r²SCAN+rVV10 predicts that K1 Pd1 Sb2 (R3m) has an elastic shear modulus of 9 GPa and an elastic modulus of 25 GPa.

r²SCAN predicts that Br2 Ca3 O2 (C2/m) has an elastic shear modulus of 21 GPa and an elastic modulus of 54 GPa.

r²SCAN gives Mo4Fe4GeSi3 (Pm) an elastic shear modulus of 92 GPa and an elastic modulus of 240 GPa.

r²SCAN predicts that C1 N2 V3 (P63/mmc) has an elastic shear modulus of 234 GPa and an elastic modulus of 569 GPa.

r²SCAN predicts that Tl2BaGeTe4 (P-421c) has an elastic shear modulus of 8 GPa and an elastic modulus of 20 GPa.

r²SCAN gives Al1 As7 Ga6 (I-4m2) an elastic shear modulus of 47 GPa and an elastic modulus of 117 GPa.

r²SCAN predicts that B1 C1 Cr1 V1 (Cmcm) has an elastic shear modulus of 218 GPa and an elastic modulus of 530 GPa.

r²SCAN gives Cr1 Ta3 (Pm-3n) an elastic shear modulus of 95 GPa and an elastic modulus of 244 GPa.